DFT results

HSE12s gives FePdP in #129 a net moment of 0.68 μB/atom.